DFT results

| crystal | space group | case | theory | remark | defect formation energy at mid-gap [eV] |
|---|---|---|---|---|---|
| GaMg2CuS4 | I-42m | magnesium-site vacancy, at the chemical potential limit most favorable to the defect | r2SCAN with HSE06 band edges | further charges may be stable | 0.94 |